Calculated properties

Compound & Case & Functional & Remark & C_Q(¹⁷O) [MHz] \\
\hline
non-crystalline InGaZnO$_4$ formed by cooling at 270 kelvin per picosecond & O atom (bonded to 1 In and 3 Zn; 3.93 Å from the defect) at interstitial H (charge -1; as a hydroxyl; nearest metals Ga at 2.3 Å, Ga at 2.3 Å, Zn at 2.4 Å, Zn at 2.5 Å and In at 3.2 Å) & HSE06 on r²SCAN geometries & such values missed their lab check; a learned potential made the glass; metals trap two of the electrons, and in HSE06 such forms are almost never as stable as charge +1; includes a lasting rearrangement of the glass & 2.70 \\